First-principles data

1. cubic Al3GaP4 [P-43m], potassium-on-gallium substitution, alloy with ordered site occupancies: hybrid DFT (HSE06) luminescence band width at 300 K for capture of an electron by the defect with charge -1 0.26 eV
2. cubic Al3InP4 [P-43m], cobalt-on-aluminum substitution, alloy with ordered site occupancies: DD-RSH-CAM (remark: this method missed its lab check on levels) luminescence band width at 300 K for capture of an electron by the defect with charge 0 0.24 eV